Computed values

[DFT (LDA)] HfO₄W in Pmn2₁, biaxially strained by +2.4% in the (001) plane, cell otherwise fixed: DOS within ~0.4 eV of EF = 0.411 states/eV per atom
[GFN1-xTB (tight binding)] MoSe₈TiW₂ in Pmm2, pressure: 1 GPa: DOS within ~0.4 eV of EF = 0.404 states/eV per atom
[optB86b-vdW] WAsBr in P-3m1: DOS within ~0.4 eV of EF = 0.220 states/eV per atom, ΔE vs. P63mc order = 22.95 meV atom⁻¹
[DFT-PBEsol] Fe2Ge3Si in Fmm2: DOS within ~0.4 eV of EF = 0.459 states/eV per atom, maximum local spin moment = 1.188 μ_B
[rSCAN] CrN₃NbTi in P3̄m1, +2.4% [0001] uniaxial strain: DOS within ~0.4 eV of EF = 0.404 states/eV per atom, spin polarization near EF = 3.22 %, maximum local spin moment = 2.592 μ_B
[SCAN] FeNiO₂ in C2/m (remark: doubtful: the average over energy may be far from the value at the Fermi level itself, and can even change the other way): DOS within ~0.4 eV of EF = 0.455 states/eV per atom
[DFT (LDA)] NbReSe₈W₂ in P3m1, sheared by +4.5% between the [112̄0] and [11̄00] axes: DOS within ~0.4 eV of EF = 0.393 states/eV per atom, maximum local spin moment = 0.001 μ_B
[DFT-PBE] C₄Ta₅Ti₃ in P3m1: DOS within ~0.4 eV of EF = 0.642 states/eV per atom
[DFT-PBE] Al₂Cu₃S₆ in R3: DOS within ~0.4 eV of EF = 0.539 states/eV per atom
[DFT-PBE] Hf₃N₈Ti₅ in P4mm: DOS within ~0.4 eV of EF = 0.410 states/eV per atom, ΔE vs. Pmmm order = -4.280 meV atom⁻¹
[DFT-PBE] HfSi₈Ti₃ in C222, ε_biax = +2% in the (001) plane: DOS within ~0.4 eV of EF = 0.356 states/eV per atom
[rev-vdW-DF2] Al₃AsB₃N₅ in Amm2: DOS within ~0.4 eV of EF = 0.125 states/eV per atom
[DFT (r2SCAN)] Au₄BiIn₇ in Amm2: DOS within ~0.4 eV of EF = 0.319 states/eV per atom
[rev-vdW-DF2] GeSe in P6₃/mmc: DOS within ~0.4 eV of EF = 0.151 states/eV per atom, energy difference ΔE vs. the rock salt (B1) structure = 71.10 meV atom⁻¹
[r2SCAN+rVV10] CrReO6 in P4/mbm, on the lattice of CrMoO6: DOS within ~0.4 eV of EF = 0.286 states/eV per atom
[RPBE] Zr2Al3C4 in P63/mmc: DOS within ~0.4 eV of EF = 0.112 states/eV per atom
[DFT-PBE] Zr5CuPb3 in P63/mcm, +1% biaxial strain in the (0001) plane: DOS within ~0.4 eV of EF = 0.793 states/eV per atom, energy difference ΔE with respect to the unstrained lattice = 3.210 meV atom⁻¹, ⟨σ∥⟩ (tension positive) = 2.217 GPa
[PBE+D3] Cu₄P₁₀Si in R3m: DOS within ~0.4 eV of EF = 0.100 states/eV per atom
[DFT-PBEsol] Hg₉KNi₂ in P6/mmm: DOS within ~0.4 eV of EF = 0.469 states/eV per atom
[LAK] Co₃Ni₂Si₁₀ in Immm, ε_biax = -1.5% in the (001) plane: DOS within ~0.4 eV of EF = 0.193 states/eV per atom
[DFT-PBE] Al₄C₄Ti in P3̄m1: DOS within ~0.4 eV of EF = 0.145 states/eV per atom
[LDA (VWN)] Pt12ZnAl3 in P4/mmm: DOS within ~0.4 eV of EF = 0.667 states/eV per atom
[DFT-PBEsol] Co₄MnP₄W₃ in Pm, ε_biax = +0.8% in the (010) plane: DOS within ~0.4 eV of EF = 0.722 states/eV per atom, spin polarization near EF = -1.71 %, maximum local spin moment = 2.656 μ_B, energy difference ΔE with respect to the unstrained lattice = 1.064 meV atom⁻¹
[GFN1-xTB (tight binding)] MoNb₃S₇Se in P3m1 (remark: doubtful: it relaxed to a cell whose proportions differ from the given one's by over 8%): DOS within ~0.4 eV of EF = 0.741 states/eV per atom